r²SCAN gives trigonal HfTi<sub>2</sub>Ga<sub>3</sub> (P-3m1, No. 164) a density of 8.028 g/cm³, a mean distance to the nearest neighbour of 2.689 Å, a lattice constant a of 4.582 Å, a lattice constant c of 5.499 Å and a mean distance from the Ga site to its first shell of neighbours of 2.987 Å.
GGA-PBEsol gives EuMnCoP2 (I-4m2) a density of 7.514 g/cm³, a mean distance to the nearest neighbour of 2.361 Å, a lattice constant a of 3.791 Å, a lattice constant c of 10.08 Å and a mean distance from the Eu site to its 22 nearest neighbours of 3.268 Å.
r²SCAN predicts that hexagonal YScB<sub>4</sub> (P6/mmm, No. 191) has a density of 4.433 g/cm³, a mean distance to the nearest neighbour of 2.112 Å, a lattice constant a of 3.215 Å, a lattice constant c of 7.409 Å and a mean distance from the Sc site to its 12 nearest neighbours of 2.543 Å.
HSE predicts that tetragonal KAg<sub>2</sub>PO<sub>4</sub> (I-42m, No. 121) has a density of 4.909 g/cm³, a mean distance to the nearest neighbour of 1.925 Å, a lattice constant a of 5.786 Å, a lattice constant c of 7.068 Å and a mean distance from the O site to its first shell of neighbours of 1.549 Å.
r²SCAN predicts that tetragonal ordered W<sub>0.5</sub>Mo<sub>0.5</sub>Pt (I4/mmm, No. 139) has a density of 18.28 g/cm³, a mean distance to the nearest neighbour of 2.714 Å, a lattice constant a of 3.838 Å, a lattice constant c of 8.263 Å and a mean distance from the Pt site to its 12 nearest neighbours of 2.784 Å.
HSE predicts that Tl2ZrBr5I (I4mm) has a density of 4.981 g/cm³, a mean distance to the nearest neighbour of 2.825 Å, a lattice constant a of 7.570 Å, a lattice constant c of 11.94 Å and a mean distance from the Tl site to its 12 nearest neighbours of 3.951 Å.
r²SCAN gives monoclinic Ca<sub>4</sub>P<sub>2</sub>ClBr (P2/m, No. 10) a density of 2.662 g/cm³, a mean distance to the nearest neighbour of 2.897 Å, a lattice constant a of 7.279 Å, a lattice constant b of 4.203 Å, a lattice constant c of 7.299 Å and a β of the conventional cell of 109.4 °.
r²SCAN+D3(BJ) gives NbWMoS6 (Cm) a density of 5.715 g/cm³, a mean distance to the nearest neighbour of 2.407 Å, a lattice constant a of 12.21 Å, a lattice constant b of 3.236 Å, a lattice constant c of 9.600 Å and a β of the conventional cell of 120.0 °.
r²SCAN gives Ta2GaAl (C2) a density of 11.65 g/cm³, a mean distance to the nearest neighbour of 2.648 Å and a mean distance from Ga to its 11 nearest neighbours of 2.794 Å.
r²SCAN gives cubic TiRh<sub>7</sub> (Fm-3m, No. 225) (+2% biaxial strain in the (001) plane) a density of 11.31 g/cm³, a mean distance to the nearest neighbour of 2.695 Å, a shortest distance from Rh to its first shell of neighbours of 2.695 Å, a longest distance from Rh to its first shell of neighbours of 2.747 Å and a strain normal to the (001) plane of -1.844 %.
r²SCAN gives CsLiZnO2 (P3m1) a density of 5.312 g/cm³, a mean distance to the nearest neighbour of 2.191 Å, a lattice constant a of 3.483 Å, a lattice constant c of 7.058 Å and a mean distance from the Cs site to its 18 nearest neighbours of 3.313 Å.
r²SCAN gives tetragonal ZrHfMo (I4mm, No. 107) a density of 10.09 g/cm³, a mean distance to the nearest neighbour of 2.847 Å, a lattice constant a of 3.389 Å, a lattice constant c of 10.48 Å and a mean distance from the Hf site to its 13 nearest neighbours of 3.144 Å.